* gaseous Sn(SH), name: (sulfanyl)tin: binary-encounter-Bethe (BEB) theory on G0W0 levels//ωB97X-D3(BJ) (remark: not checked against measurements) total electron ionization cross section at 8 eV 0.262 Å², total electron ionization cross section at 10 eV 0.861 Å², total electron ionization cross section at 12 eV 2.09 Å², total electron ionization cross section at 15 eV 3.80 Å², total electron ionization cross section at 20 eV 6.19 Å², total electron ionization cross section at 30 eV 8.65 Å²
* gaseous RhCp(C2Me2), name: (2-butyne)(cyclopentadienyl)rhodium: binary-encounter-Bethe (BEB) theory on G0W0 levels//ωB97X-D3(BJ) (remark: not checked against measurements) total electron ionization cross section at 8 eV 0.0542 Å², total electron ionization cross section at 10 eV 1.53 Å², total electron ionization cross section at 12 eV 3.52 Å², total electron ionization cross section at 15 eV 6.92 Å², total electron ionization cross section at 20 eV 13.5 Å², total electron ionization cross section at 30 eV 22.5 Å²
* gaseous LaBr2, name: lanthanum dibromide: binary-encounter-Bethe (BEB) theory on G0W0 levels//ωB97X-D3(BJ) (remark: not checked against measurements) total electron ionization cross section at 8 eV 0.713 Å², total electron ionization cross section at 10 eV 1.34 Å², total electron ionization cross section at 12 eV 3.12 Å², total electron ionization cross section at 15 eV 6.27 Å², total electron ionization cross section at 20 eV 9.92 Å², total electron ionization cross section at 30 eV 13.7 Å²
* gaseous GaH(NEtMe), name: (ethylmethylamido)hydridogallium: binary-encounter-Bethe (BEB) theory on G0W0 levels//ωB97X-D3(BJ) (remark: not checked against measurements) total electron ionization cross section at 8 eV 0.0423 Å², total electron ionization cross section at 10 eV 0.597 Å², total electron ionization cross section at 12 eV 1.27 Å², total electron ionization cross section at 15 eV 2.84 Å², total electron ionization cross section at 20 eV 6.20 Å², total electron ionization cross section at 30 eV 10.9 Å²
* gaseous IrCp(py), name: (cyclopentadienyl)(pyridine)iridium: binary-encounter-Bethe (BEB) theory on G0W0 levels//ωB97X-D3(BJ) (remark: not checked against measurements) total electron ionization cross section at 8 eV 0.124 Å², total electron ionization cross section at 10 eV 1.46 Å², total electron ionization cross section at 12 eV 3.71 Å², total electron ionization cross section at 15 eV 7.64 Å², total electron ionization cross section at 20 eV 14.7 Å², total electron ionization cross section at 30 eV 24.7 Å²
* gaseous FeI, name: iron monoiodide: binary-encounter-Bethe (BEB) theory on G0W0 levels//ωB97X-D3(BJ) (remark: not checked against measurements; a ground state's spin is unsure) total electron ionization cross section at 8 eV 0.0293 Å², total electron ionization cross section at 10 eV 0.524 Å², total electron ionization cross section at 12 eV 1.80 Å², total electron ionization cross section at 15 eV 3.68 Å², total electron ionization cross section at 20 eV 5.99 Å², total electron ionization cross section at 30 eV 8.53 Å²
* gaseous La(NEtMe)2(OH), name: bis(ethylmethylamido)(hydroxo)lanthanum: binary-encounter-Bethe (BEB) theory on Hartree-Fock orbitals with an ωB97M-V threshold (remark: not checked against measurements) total electron ionization cross section at 8 eV 0.232 Å², total electron ionization cross section at 10 eV 1.03 Å², total electron ionization cross section at 12 eV 2.05 Å², total electron ionization cross section at 15 eV 4.60 Å², total electron ionization cross section at 20 eV 10.4 Å², total electron ionization cross section at 30 eV 19.0 Å²
* gaseous Ru(EtCp)Me(CO), name: carbonyl(ethylcyclopentadienyl)(methyl)ruthenium: binary-encounter-Bethe (BEB) theory on G0W0 levels//ωB97X-D3(BJ) (remark: not checked against measurements) total electron ionization cross section at 8 eV 0.0964 Å², total electron ionization cross section at 10 eV 1.18 Å², total electron ionization cross section at 12 eV 2.79 Å², total electron ionization cross section at 15 eV 6.03 Å², total electron ionization cross section at 20 eV 12.7 Å², total electron ionization cross section at 30 eV 22.1 Å²
* gaseous Fe(CO)3, name: tricarbonyliron: binary-encounter-Bethe (BEB) theory on Hartree-Fock orbitals with an ωB97M-V threshold (remark: not checked against measurements) total electron ionization cross section at 8 eV 0.0269 Å², total electron ionization cross section at 10 eV 0.226 Å², total electron ionization cross section at 12 eV 0.560 Å², total electron ionization cross section at 15 eV 1.12 Å²
* gaseous FeCp(SiH3)(CO), name: carbonyl(cyclopentadienyl)(silyl)iron: binary-encounter-Bethe (BEB) theory on Hartree-Fock orbitals with an ωB97M-V threshold (remark: not checked against measurements) total electron ionization cross section at 8 eV 0.00637 Å², total electron ionization cross section at 10 eV 0.422 Å², total electron ionization cross section at 12 eV 1.39 Å²
* gaseous Mo(allyl)(CO), name: (allyl)(carbonyl)molybdenum: binary-encounter-Bethe (BEB) theory on G0W0 levels//ωB97X-D3(BJ) (remark: not checked against measurements; a ground state's spin is unsure) total electron ionization cross section at 8 eV 0.500 Å², total electron ionization cross section at 10 eV 1.77 Å², total electron ionization cross section at 12 eV 3.21 Å², total electron ionization cross section at 15 eV 5.58 Å², total electron ionization cross section at 20 eV 9.67 Å², total electron ionization cross section at 30 eV 15.0 Å²
* gaseous W(PF3), name: (trifluorophosphine)tungsten: binary-encounter-Bethe (BEB) theory on G0W0 levels//ωB97X-D3(BJ) (remark: not checked against measurements; a ground state's spin is unsure) total electron ionization cross section at 8 eV 0.312 Å², total electron ionization cross section at 10 eV 1.58 Å², total electron ionization cross section at 12 eV 2.81 Å², total electron ionization cross section at 15 eV 4.38 Å², total electron ionization cross section at 20 eV 6.87 Å², total electron ionization cross section at 30 eV 10.4 Å²
* gaseous Ni(CO)2(N2), name: dicarbonyl(dinitrogen)nickel: binary-encounter-Bethe (BEB) theory on G0W0 levels//ωB97X-D3(BJ) (remark: not checked against measurements) total electron ionization cross section at 8 eV 0.00329 Å², total electron ionization cross section at 10 eV 0.477 Å², total electron ionization cross section at 12 eV 1.00 Å², total electron ionization cross section at 15 eV 1.69 Å², total electron ionization cross section at 20 eV 3.70 Å², total electron ionization cross section at 30 eV 7.55 Å²
* gaseous Fe(CO)4(PH3), name: tetracarbonyl(phosphine)iron: binary-encounter-Bethe (BEB) theory on G0W0 levels//ωB97X-D3(BJ) (remark: not checked against measurements) total electron ionization cross section at 8 eV 0.0263 Å², total electron ionization cross section at 10 eV 0.496 Å², total electron ionization cross section at 12 eV 1.08 Å², total electron ionization cross section at 15 eV 2.18 Å², total electron ionization cross section at 20 eV 5.90 Å², total electron ionization cross section at 30 eV 12.2 Å²
* gaseous Hf(NMe2)3(OSiH3), name: tris(dimethylamido)(siloxo)hafnium: binary-encounter-Bethe (BEB) theory on Hartree-Fock orbitals with an ωB97M-V threshold (remark: not checked against measurements) total electron ionization cross section at 8 eV 0.00677 Å², total electron ionization cross section at 10 eV 0.906 Å², total electron ionization cross section at 12 eV 1.97 Å², total electron ionization cross section at 15 eV 4.63 Å², total electron ionization cross section at 20 eV 11.4 Å², total electron ionization cross section at 30 eV 21.8 Å²
* gaseous SiEt3, name: triethylsilicon: binary-encounter-Bethe (BEB) theory on G0W0 levels//ωB97X-D3(BJ) (remark: not checked against measurements) total electron ionization cross section at 8 eV 0.114 Å², total electron ionization cross section at 10 eV 0.491 Å², total electron ionization cross section at 12 eV 1.27 Å², total electron ionization cross section at 15 eV 3.59 Å², total electron ionization cross section at 20 eV 8.85 Å², total electron ionization cross section at 30 eV 16.2 Å²